monoclinic hafnium oxide, Bi_{Hf} defect, charge 0, spin 1/2, about C1 symmetry, nucleus: O with 2 Hf at 2.06 to 2.07 Å and 1 Bi at 2.19 Å, 2.19 Å from the atom with the most spin / DD-PBE0 on HSE06 geometries (remark: this charge is never the stable one; the sign means little, as η is near 1) / ¹⁷O quadrupole coupling constant -2.32 MHz
theta-alumina, N_{O}–Ga_{Al} complex, charge 0, spin 1/2, on the Al site with 4 O at a mean 1.77 Å and the O site with 3 Al at a mean 1.79 Å, about C1 symmetry, nucleus: O with 3 Al at 1.76 to 1.89 Å, 2.6 Å from the atom with the most spin / r2SCAN on HSE06 geometries / ¹⁷O quadrupole coupling constant 2.85 MHz / ∫(ρ↑ − ρ↓) dV over the atom's Voronoi cell 0.062 electrons